The etch step (*NH)SiF3 + H2O(g) → *NH2 + SiF3(OH)(g) (H2O breaking the last Si-N back bond) on α-cristobalite SiO2(101) with 4.9 single silanols per nm² (1.63 nm² cell) was studied in HSE06-D3(BJ)//r2SCAN+rVV10 with a CCSD(T) cluster correction (remark: not checked against measurements; a better way to the gas may need less), where its desorption energy E_des of the volatile product equals 0.95 eV.